DFT results

tetragonal Au$_{5}$Ti$_{3}$ (space group #123), under +2.25% shear between [001] and [100] by DFT (r2SCAN) → density of states within about 0.2 eV of the Fermi level 0.596 states/eV per atom, spin polarisation near the Fermi level 24.30 %, largest spin moment on one atom 0.726 μB, energy relative to the unstrained cell 1.874 meV/atom, shear stress 1.574 GPa
tetragonal Cd$_{2}$GaFe$_{3}$ (space group #123), using the Fe$_{3}$GaAl$_{2}$ cell parameters by DFT (LDA) (remark: doubtful) → density of states within about 0.2 eV of the Fermi level 0.872 states/eV per atom, spin polarisation near the Fermi level -62.81 %, magnetocrystalline anisotropy (positive for an easy axis) 0.034 meV/atom, magnetocrystalline anisotropy per volume (positive for an easy axis) 0.489 MJ/m³
trigonal ZrSn$_{2}$S$_{4}$Te$_{2}$ (space group #164), at 8 GPa by hybrid DFT (HSE06) → density of states within about 0.2 eV of the Fermi level 0.201 states/eV per atom
orthorhombic CoIr$_{2}$Ta (space group #38), using the MoIr$_{2}$Co cell parameters by hybrid DFT (HSE06) → density of states within about 0.2 eV of the Fermi level 0.288 states/eV per atom
cubic Al$_{2}$La$_{6}$NO (space group #225), biaxially strained by -3% in the (110) plane by PBEsol+D3(BJ) (remark: doubtful) → density of states within about 0.2 eV of the Fermi level 0.460 states/eV per atom
tetragonal Fe$_{2}$LaC$_{2}$ (space group #139) by DFT (r2SCAN) → density of states within about 0.2 eV of the Fermi level 0.648 states/eV per atom, shear modulus (Hill average) 84.00 GPa, Young's modulus (Hill average) 215.2 GPa, elastic constant C11 299.6 GPa, elastic constant C12 88.37 GPa, elastic constant C13 116.4 GPa
Nb4LiAlC2 (space group P-6m2), on the lattice of Nb4ZnAlC2 by DFT (r2SCAN) → density of states within about 0.2 eV of the Fermi level 0.563 states/eV per atom
monoclinic SnAsSe$_{2}$ (space group #11), using the SnSbSe$_{2}$ cell parameters by DFT-PBEsol → density of states within about 0.2 eV of the Fermi level 0.242 states/eV per atom
cubic SnCo (space group #221) by hybrid DFT (HSE06) → density of states within about 0.2 eV of the Fermi level 0.287 states/eV per atom, spin polarisation near the Fermi level 28.58 %, largest spin moment on one atom 1.284 μB
Sr2Cu3O5 (space group Immm), -2.25% biaxial strain in the (001) plane by DFT (r2SCAN) → density of states within about 0.2 eV of the Fermi level 0.350 states/eV per atom, mean in-plane stress, positive in tension -5.478 GPa
tetragonal Hg$_{2}$ZrSb (space group #119) by MS-PBEl → density of states within about 0.2 eV of the Fermi level 0.481 states/eV per atom, mean Fermi velocity 4.862 10⁵ m/s
hexagonal SnCuU (space group #194), biaxially strained by +3% in the (0001) plane by hybrid DFT (HSE06) → density of states within about 0.2 eV of the Fermi level 0.524 states/eV per atom, spin polarisation near the Fermi level 2.83 %, largest spin moment on one atom 2.392 μB
hexagonal Al$_{3}$Co$_{2}$W$_{3}$ (space group #189), biaxially strained by +2.4% in the (11$\bar{2}$0) plane by HISS → density of states within about 0.2 eV of the Fermi level 0.329 states/eV per atom, energy relative to the unstrained cell 17.66 meV/atom, mean in-plane stress, positive in tension 8.725 GPa
monoclinic Nb$_{3}$ScYC$_{4}$ (space group #8), biaxially strained by +1.2% in the (001) plane by HISS → density of states within about 0.2 eV of the Fermi level 0.250 states/eV per atom
monoclinic ordered Hf$_{0.5}$Ti$_{0.5}$S$_{0.5}$SeTe$_{0.5}$ (space group #6), under +6.75% shear between [001] and [010] by DFT (LDA) (remark: doubtful: the cells may differ in a second way, such as a distortion that only some of them made, so their differences needn't come from the stated change) → density of states within about 0.2 eV of the Fermi level 0.169 states/eV per atom
tetragonal InIr$_{3}$La$_{2}$Si$_{4}$ (space group #115), at 1.5 GPa by LAK (remark: doubtful) → density of states within about 0.2 eV of the Fermi level 0.544 states/eV per atom